formula & case & theory & remark & log₁₀(k_−1/s⁻¹), reverse step, per site with θ = 1 for each reacting adsorbate, T = 300 °C \\
\hline
the reaction SiHI3* → SiI3* + H* on Ni/Si-terminated NiSi(010) (axes b < a < c) & - & harmonic transition-state theory on optB88-vdW//rev-vdW-DF2 & the same calculation in rev-vdW-DF2 missed its lab check on barriers; an adsorbate has partly split; no saddle was found on the path; a reactant or product has no intact minimum & 9.8 \\
MoO(OH)I2(a) → MoOI2(a) + OH(a) on the molybdenum (111) surface & - & harmonic transition-state theory on optB88-vdW//rev-vdW-DF2 & the same calculation in rev-vdW-DF2 missed its lab check on barriers; a bond is so stretched that an adsorbate may be little more than its pieces & 11.3 \\
HCOOH* → HCOO* + H* on Ru(10-15) precovered with 5.9 C2H5/nm² & slab cell with a surface area of 1.35 nm² & harmonic transition-state theory on RPBE//rev-vdW-DF2 & the layer rearranges into a lower form than its reference; the layer rearranges into a higher form than its reference, and a lower one may exist; the layer has a lower arrangement that the search missed; the search may have missed a lower arrangement of the layer & 4.5 \\
dissociation of adsorbed N2H4 into 2 adsorbed NH2 on Rh(111) at a F precoverage of 11.9 nm⁻² & slab cell with a surface area of 1.01 nm² & harmonic transition-state theory on RPBE//rev-vdW-DF2 & the layer rearranges into a higher form than its reference, and a lower one may exist & 3.0 \\
reaction CHCCCHCHO* + O* → CHCCCHCO* + OH* on the Ir(100) surface & - & harmonic transition-state theory on optB88-vdW//rev-vdW-DF2 & the same calculation in rev-vdW-DF2 missed its lab check on barriers; a lower minimum than the products' lies just after the saddle & 0.1 \\